First-principles data

## amorphous gallium-zinc oxide (1:5 Ga:Zn), Zn atom (bonded to 5 O; 3.53 Å from the defect) at an O vacancy (charge 0; the missing O was bonded to 4 Zn; nearest metals Zn at 1.5 Å, Zn at 1.8 Å, Zn at 1.9 Å, Zn at 2.5 Å and Zn at 3.3 Å)
HSE06 on r2SCAN geometries results
remark: such values missed their lab check; a learned potential made the glass; the sign means little, as η is near 1
⁶⁷Zn quadrupolar coupling constant C_Q: -7.5 MHz

## polar orthorhombic hafnium oxide [No. 29], Sc_Hf-H_i complex, charge 0, C1 symmetry, local vibrational mode: the 2nd highest of 3, a bend or wag of H across its bond to O
HSE06 at r2SCAN's lattice results
ω_harm: 914 cm⁻¹

## TiN(111) with NH adsorbed at 100% of the lattice positions that the next N atoms would occupy, C atom (bonded to 3 H and O; one of 4 alike) of intact adsorbed Hf(OMe)4, at a coverage of 1.08/nm²
r2SCAN ΔSCF on r2SCAN+rVV10 geometries results
remark: its lab check passed, but had no case like this; an idealized termination; the hole is probably overscreened in this small cell
C 1s binding energy (referenced to the Fermi level, calibrated to one measured line): 286.28 eV

## vacuum-separated ZrO2 (001) slab containing 6 cation planes and constructed from the non-centrosymmetric orthorhombic structure (space group Pca2_1), c-polar, 1×2 cell, 2 OH⁻ on the +P face and 2 H⁺ on the −P face, 1 La-for-Zr and 1 F-for-O per 53 Å² cell, dopants placed mid-slab
r2SCAN+rVV10 results
remark: not checked against measurements; includes a rearrangement of a face; sensitive to the arrangement of H; its sign can depend on which middle layer the dopants took
ΔE_vac(doped) − ΔE_vac(undoped) with ΔE_vac taken as positive minus negative polar face: -1.03 eV

## monoclinic ZrO2 [P21/c], Os on Zr's site, charge +2, spin 1, about C1 symmetry, nucleus: O with 1 Os at 2.01 Å and 3 Zr at 2.21 to 2.35 Å, 2.01 Å from the atom with the most spin
DFT-HSE06 results
Np↑ − Np↓ in the atom's PAW sphere: 0.041 electrons

## 3C polytype of SiC (F-43m) with magnesium substituting for 3.12% of the carbon at a dopant density of 1.5×10²¹ cm⁻³, non-SOC calculation, ordered array of charge-neutral dopants, undoped r2SCAN cell parameters, dopant point group 3m
DFT-r2SCAN results
remark: not checked against measurements; another form is close in energy, and other methods may prefer it
doping-induced shift of the lowest sublevel of the split valence band edge: -0.180 eV
lowest-sublevel spectral weight of the split valence band edge Ev: 78 %
energy shift upon doping of the second-lowest component of the split valence band maximum: 1.445 eV
spectral weight carried by the second-lowest component of the split valence band maximum: 9 %

## boron nitride (BN) [No. 216], B_N, charge 0, spin 1, about Cs symmetry, nucleus: B with 3 N at 1.55 to 1.58 Å and 1 B at 1.59 Å, 1.59 Å from the atom with the most spin
r2SCAN on HSE06 geometries results
remark: the ground state is unsure
¹¹B quadrupolar coupling constant CQ: -2.34 MHz
local spin population from Voronoi analysis: 0.014 electrons

## nickel (Ni) [No. 225], freestanding 0.69-nm-thick (100)-oriented thin film, 4-layer slab
RPBE on rescaled PBEsol geometries results
remark: this method missed its lab check on elements' work functions
Φ: 4.71 eV

## a free-standing (100) film of 6 cation layers cut from polar orthorhombic (Pca21) HfO2, polar axis c, 1×2 cell, bare, doped with 1 Ta for Hf and 1 N for O per 51 Å² cell, dopants in the outermost cation layer
PBEsol on r2SCAN+rVV10 geometries results
remark: not checked against measurements
E_sol relative to monoclinic TaON (taken up) and monoclinic HfO2 (given off): -0.124 eV per Ta
Δ(E_vac,near − E_vac,far) on doping (faces near to and far from the dopants): -0.25 eV

## amorphous In-Ga-Zn oxide (In:Ga:Zn = 2:1:3), O atom (bonded to 1 In and 2 Zn; to 1 In and 3 Zn without the defect; 3.12 Å from the defect) at an O vacancy holding one H (charge -1; as H on metal; the missing O was bonded to 3 In and 1 Zn; nearest metals In at 2.0 Å, Zn at 2.4 Å, In at 2.4 Å, In at 2.5 Å and Zn at 2.9 Å)
DFT-r2SCAN results
remark: not checked against measurements; a learned potential made the glass; metals trap two of the electrons, and in HSE06 such forms are almost never as stable as charge +1; includes a lasting rearrangement of the glass; without the cell's charged background, about 0.2 eV higher per unit of positive charge; with the core hole its sign may differ
initial-state O 1s core-level shift (CLS) from the mean O binding energy in the defect-free film: -0.34 eV
initial-state ΔBE(O 1s) vs. the same atom without the defect: -0.56 eV

## β-Si3N4(0001) with 6.0 NH2/nm² and 6.0 NH/nm², band of the rock of NH2 bonded to Hf and Si (mixed with the twist of NH2 bonded to Hf and Si; one mode per cell) at the reacting site before the step N-H* + N-HfCl3* → (N)2HfCl2* + HCl (earlier: HfCl4 binds at N-H and loses Cl as HCl), simulation cell of 1.5 nm²
r2SCAN+rVV10 results
band composition (share of the assigned motion): 41 %

## N at the Σ3 (111)[1-10] symmetric tilt grain boundary in bcc Ta, one solute atom per 0.76 nm²
DFT-r2SCAN results
remark: this method missed its lab check
lowest segregation energy, referenced to an interstitial site in bulk Ta (negative values favour segregation): -0.67 eV

## gas-phase reaction CF2C(OH)CHC(CF3)OH → CF2C(O)CHC(CF3)OH + H
a collision-limit estimate on r2SCAN-D4//PBE0-D3(BJ) with Lindemann falloff results
remark: not checked against measurements
lg(k_upper / s⁻¹) at 300 °C, 100 Pa of N2: -7.8

## solid Hf2(C8H20N2Si)4 (C8H20N2Si has SMILES CC(C)[N-][Si](C)(C)[N-]C(C)C), hypothetical molecular crystal built by substitution into the Zr analogue's structure, P21/c, 4 f.u. per primitive cell
rev-vdW-DF2 results
mass density: 1.593 g cm⁻³
unique-axis length: 46.375 angstrom

## bare Mo(110), band of the rock of CH2 bonded to C and S (mixed with the rock of CH3 bonded to C; one mode per cell) at the reacting site after the step EtSH → SEt* + H* (EtSH dissociates at a bond to H), 1.1 nm² cell
DFT-PBEsol results
remark: not checked against measurements; the product may have lower forms
absolute IR intensity A per cell (E-field perpendicular to the surface): 0.0 km/mol

## reaction Rh(EtCp)(cod)* + O* → Rh(cyclo[C(CHCH3)CHCHCHCH])(cod)* + OH* on Rh(211) precovered with 7.9 O per nm², 1.78 nm² cell, cod: 1,5-cyclooctadiene
rev-vdW-DF2 results
remark: this method missed its lab check on clean surfaces' barriers; the layer rearranges into a higher form than its reference, and a lower one may exist; it binds differently on the clean surface; the clean surface's cell may differ in width
transition-state energy relative to that on the clean surface, both referenced to the gas phase: 2.55 eV